{"formula": "LuScTaNbO8", "sg": "P2", "xc": "PBEsol", "energy of mixing ΔE_mix (reference states: LuScTa2O8 and LuScNb2O8, both in space group P2) [meV per atom]": -0.626}